First-principles data

DFT-r2SCAN predicts that Bi6SeO12 (R-3) has an electron polaron mass of 3.2 m₀ and a polaron effective mass m_p* (holes) of 3.1 m₀.
DFT-r2SCAN predicts that B3AsO6 (C2) has an electron polaron mass of 5.0 m₀.
DFT-r2SCAN gives Bi2O3 (P21/c) an electron polaron mass of 2.2 m₀ and a polaron effective mass m_p* (holes) of 5.2 m₀.
r²SCAN+rVV10 and r²SCAN predicts that Ba2Ag2AsP (P-6m2) has an electron polaron mass of 0.61 m₀.
DFT-r2SCAN predicts that CuO3Y (No. 62) has an electron polaron mass of 1.7 m₀.
r²SCAN+rVV10 and r²SCAN predicts that CuLaSe3Sr (No. 63) has an electron polaron mass of 1.0 m₀ and a polaron effective mass m_p* (holes) of 1.9 m₀.
DFT-r2SCAN gives MgAs4 (P41212) an electron polaron mass of 1.5 m₀.
DFT-r2SCAN predicts that orthorhombic MgO6Pb2W has an electron polaron mass of 6.0 m₀.
DFT-r2SCAN gives O3PbTi (No. 11) an electron polaron mass of 5.4 m₀.
DFT-r2SCAN gives S3SiY (No. 14) an electron polaron mass of 4.2 m₀.
r²SCAN+rVV10 and r²SCAN gives P2Se3 (No. 14) an electron polaron mass of 1.1 m₀ and a polaron effective mass m_p* (holes) of 1.5 m₀.
DFT-r2SCAN gives O5SSb (No. 2) an electron polaron mass of 1.5 m₀ and a polaron effective mass m_p* (holes) of 4.9 m₀.
r²SCAN+rVV10 and r²SCAN gives Ca5Sr3Te8 (No. 166) an electron polaron mass of 0.52 m₀.
r²SCAN+rVV10 and r²SCAN predicts that YInS3 (P21/m) has an electron polaron mass of 1.2 m₀.
r²SCAN+rVV10 and r²SCAN gives OSiSr3 (No. 62) an electron polaron mass of 0.21 m₀ and a polaron effective mass m_p* (holes) of 0.28 m₀.
DFT-r2SCAN gives perovskite BiInO3 (No. 33) an electron polaron mass of 2.2 m₀.
DFT-r2SCAN gives 1:2 ordered perovskite Ba3MgO9Ta2 an electron polaron mass of 1.6 m₀.
r²SCAN+rVV10 and r²SCAN predicts that HK3OS4W (No. 31) has an electron polaron mass of 9.9 m₀.
DFT-r2SCAN gives La2O7SrW (No. 14) an electron polaron mass of 12 m₀.
r²SCAN+rVV10 and r²SCAN predicts that PrRbTe4 (No. 125) has an electron polaron mass of 0.54 m₀.
DFT-r2SCAN predicts that MoO3 (No. 33) has an electron polaron mass of 1.2 m₀.
DFT-r2SCAN gives Au3ScO6 (P-1) an electron polaron mass of 3.2 m₀.
DFT-r2SCAN predicts that α-Ag3O4V has an electron polaron mass of 2.7 m₀.
DFT-r2SCAN predicts that NaNbO2 (No. 194) has an electron polaron mass of 1.8 m₀.
DFT-r2SCAN gives Be5Te3Se2 (I-4m2) an electron polaron mass of 0.48 m₀.
DFT-r2SCAN gives NbO4Y (No. 13) an electron polaron mass of 5.1 m₀ and a polaron effective mass m_p* (holes) of 4.9 m₀.
DFT-r2SCAN gives MoNb12O33 (No. 1) an electron polaron mass of 1.8 m₀.
DFT-r2SCAN gives Ca2O8Pd3 (No. 166) an electron polaron mass of 2.3 m₀ and a polaron effective mass m_p* (holes) of 8.7 m₀.
DFT-r2SCAN predicts that Ru2SiZr (No. 225) has an electron polaron mass of 0.66 m₀.
DFT-r2SCAN gives BaCaO4 (No. 2) an electron polaron mass of 1.8 m₀.
r²SCAN+rVV10 and r²SCAN gives F2Pd (No. 14) an electron polaron mass of 2.3 m₀.
r²SCAN+rVV10 and r²SCAN predicts that VO(PO4) (P4/n) has an electron polaron mass of 8.0 m₀.